First-principles data

Crystal; Symmetry; Method; Result; experiment
C7H9Cl2GaN; C2/m; r²SCAN+rVV10; "occupation n_2p per N atom 3.3; nitrogen 2p band centre (filled states only, valence band top at zero) -4.90 eV; occupation n_1s per H atom 0.7; hydrogen 1s band centre (filled states only, valence band top at zero) -4.82 eV; occupation n_4s per Ga atom 1.0; gallium 4s band centre (filled states only, valence band top at zero) -5.96 eV"; -
orthorhombic NdBC; P212121, orthorhombic; r²SCAN; V/N 14.7 Å³ per atom; -
trigonal MgPb2Cs3F9; P-3m1, trigonal; r²SCAN shifted to the HSE06 gap + spin-orbit coupling; "photon energy hν at the 1 per micron onset of direct absorption 4.76 eV; computed energy difference ΔE (absorption onset minus band gap) 0.28 eV; photon energy hν at the 10 per micron onset of direct absorption 4.82 eV; linear absorption coefficient (direct transitions, 589 nm) 0.00 per μm; ideal solar cell efficiency η (thickness L = 0.5 μm, direct absorption) 0.0 %"; -
Péligot's salt (potassium chlorochromate); -; r²SCAN; "energy above the ground-state hull 9 meV/atom; cohesive energy (E_coh) 4.23 eV per atom; mass density 2.55 g/cc"; density 2.497 g/cm³ (312 K)